First-principles data

[DFT (PBE)] Ba2AgSb (Fm-3m), +0.5% biaxial strain in the (110) plane: lowest optical phonon at the zone centre (negative if imaginary) = 53.02 cm⁻¹
[SevenNet-l3i5+D3(BJ) (machine-learned potential)] InScN2 (P4/mmm, #123), -1% uniaxial strain along [110]: lowest optical phonon at the zone centre (negative if imaginary) = 148.1 cm⁻¹
[GFN1-xTB (tight binding)] zinc-blende InP, -2.25% uniaxial strain along [110], other dimensions held: lowest optical phonon at the zone centre (negative if imaginary) = 344.1 cm⁻¹
[PET-OMat-S (machine-learned potential)] GaLiSTe (Aem2, #39): lowest optical phonon at the zone centre (negative if imaginary) = 40.25 cm⁻¹
[DFT (PBEsol)] SnSi5 (Imm2, #44), -2% biaxial strain in the (001) plane: lowest optical phonon at the zone centre (negative if imaginary) = 77.60 cm⁻¹
[DFT (PBEsol)] InB2AlP4 (Amm2), +1% uniaxial strain along [001]: lowest optical phonon at the zone centre (negative if imaginary) = 56.74 cm⁻¹
[SevenNet-0 (machine-learned potential)] ZrCaO3 (P4mm, #99): lowest optical phonon at the zone centre (negative if imaginary) = 77.29 cm⁻¹
[DFT (LDA)] B4P3N (P-43m): lowest optical phonon at the zone centre (negative if imaginary) = 337.3 cm⁻¹
[PBE+D3(BJ)] 3R-MoSe2 (R3m, #160), -1% biaxial strain in the (0001) plane: lowest optical phonon at the zone centre (negative if imaginary) = 169.3 cm⁻¹, mean electronic relative permittivity = 14.52, long-wavelength refractive index (mean over directions) = 3.810 [measured: unstrained MoSe2 (2H, P63/mmc): electronic permittivity 17.1 (in the basal plane, infrared reflectivity), refractive index 4.93 (at 590 nm, Kramers-Kronig reflectivity)]
[DFT (PBEsol)] cubic ZrO2 (Fm-3m), at 6 GPa: lowest optical phonon at the zone centre (negative if imaginary) = 272.7 cm⁻¹
[PET-MAD-S 1.6 (machine-learned potential)] In7P4As3 (Cm, #8): lowest optical phonon at the zone centre (negative if imaginary) = 47.34 cm⁻¹
[PET-OMat-S (machine-learned potential)] MoW (Cmmm, #65), -2% biaxial strain in the (010) plane: lowest optical phonon at the zone centre (negative if imaginary) = 157.6 cm⁻¹
[DFT (PBEsol)] half-Heusler NiHfSi, +0.75% uniaxial strain along [001]: lowest optical phonon at the zone centre (negative if imaginary) = 244.8 cm⁻¹
[PET-OMAD-S (machine-learned potential)] β-Lu2Si2O7: lowest optical phonon at the zone centre (negative if imaginary) = 95.76 cm⁻¹
[DFT (PBEsol)] TiO2 (P3_221, #154): lowest optical phonon at the zone centre (negative if imaginary) = 11.61 cm⁻¹, mean electronic relative permittivity = 3.664, long-wavelength refractive index (mean over directions) = 1.914, birefringence (extraordinary less ordinary index) = 0.036 [measured: TiO2 (anatase, I41/amd): refractive index 2.54 (at 550 nm); TiO2 (rutile, P42/mnm): electronic permittivity 7.37 (weighted mean over directions), size of the birefringence 0.287 (mean value)]
[DFT (PBE)] CdHgS2 (P-4m2), -2.25% biaxial strain in the (001) plane, other dimensions held: lowest optical phonon at the zone centre (negative if imaginary) = 29.67 cm⁻¹
[MEAM (force field)] CuPt (P4/mmm, #123), at 3 GPa: lowest optical phonon at the zone centre (negative if imaginary) = 156.4 cm⁻¹
[PET-OMAD-S (machine-learned potential)] TiHfO4 (I-4m2, #119): lowest optical phonon at the zone centre (negative if imaginary) = -90.35 cm⁻¹
[DFT (PBE)] tetragonal InLiO2, -1% uniaxial strain along [001]: lowest optical phonon at the zone centre (negative if imaginary) = 109.0 cm⁻¹
[PET-OMat-S+D3(BJ) (machine-learned potential)] Al5PAs4 (I-4, #82), -3% biaxial strain in the (001) plane: lowest optical phonon at the zone centre (negative if imaginary) = 109.2 cm⁻¹
[DFT (PBEsol)] GeSi5 (I-4m2, #119), -1.5% biaxial strain in the (110) plane: lowest optical phonon at the zone centre (negative if imaginary) = 103.1 cm⁻¹
[MACE-MPA-0 (machine-learned potential)] ZnMgGe2Sb4 (I-4, #82): lowest optical phonon at the zone centre (negative if imaginary) = 36.03 cm⁻¹
[bond-order (force field)] Cd6Se5Te (R3, #146): lowest optical phonon at the zone centre (negative if imaginary) = 47.70 cm⁻¹
[SevenNet-l3i5 (machine-learned potential)] PbSi5C5Sn (P3m1): lowest optical phonon at the zone centre (negative if imaginary) = 32.79 cm⁻¹